Simulation summary

Compound	Space group	Method	Result
hexagonal Al7C3N3	#186	r²SCAN	one-dimensional r.m.s. amplitude of vibration of aluminum atoms at 298 K 0.061 Å; one-dimensional r.m.s. amplitude of vibration of carbon atoms at 298 K 0.061 Å; one-dimensional r.m.s. amplitude of vibration of nitrogen atoms at 298 K 0.062 Å
triclinic Ca2CrN3	#2	r²SCAN	one-dimensional r.m.s. amplitude of vibration of calcium atoms at 298 K 0.084 Å; one-dimensional r.m.s. amplitude of vibration of chromium atoms at 298 K 0.062 Å; one-dimensional r.m.s. amplitude of vibration of nitrogen atoms at 298 K 0.088 Å
hexagonal MnNb3S6	#182	r²SCAN	one-dimensional r.m.s. amplitude of vibration of manganese atoms at 298 K 0.092 Å; one-dimensional r.m.s. amplitude of vibration of niobium atoms at 298 K 0.066 Å; one-dimensional r.m.s. amplitude of vibration of sulfur atoms at 298 K 0.074 Å
FeTi3S6	P-31c	r²SCAN	one-dimensional r.m.s. amplitude of vibration of iron atoms at 298 K 0.148 Å; one-dimensional r.m.s. amplitude of vibration of titanium atoms at 298 K 0.090 Å; one-dimensional r.m.s. amplitude of vibration of sulfur atoms at 298 K 0.084 Å
BiNbO4	P-1	r²SCAN	one-dimensional r.m.s. amplitude of vibration of bismuth atoms at 298 K 0.088 Å; one-dimensional r.m.s. amplitude of vibration of niobium atoms at 298 K 0.067 Å; one-dimensional r.m.s. amplitude of vibration of oxygen atoms at 298 K 0.096 Å
FeGaRuO6	P-31c	r²SCAN+U	one-dimensional r.m.s. amplitude of vibration of iron atoms at 298 K 0.071 Å; one-dimensional r.m.s. amplitude of vibration of gallium atoms at 298 K 0.069 Å; one-dimensional r.m.s. amplitude of vibration of ruthenium atoms at 298 K 0.056 Å; one-dimensional r.m.s. amplitude of vibration of oxygen atoms at 298 K 0.072 Å
trigonal SrSnTeO6	#149	r²SCAN	one-dimensional r.m.s. amplitude of vibration of strontium atoms at 298 K 0.087 Å; one-dimensional r.m.s. amplitude of vibration of tin atoms at 298 K 0.071 Å; one-dimensional r.m.s. amplitude of vibration of tellurium atoms at 298 K 0.067 Å; one-dimensional r.m.s. amplitude of vibration of oxygen atoms at 298 K 0.090 Å
orthorhombic calcium magnesium silicide	#62	r²SCAN	one-dimensional r.m.s. amplitude of vibration of calcium atoms at 298 K 0.097 Å; one-dimensional r.m.s. amplitude of vibration of magnesium atoms at 298 K 0.096 Å; one-dimensional r.m.s. amplitude of vibration of silicon atoms at 298 K 0.088 Å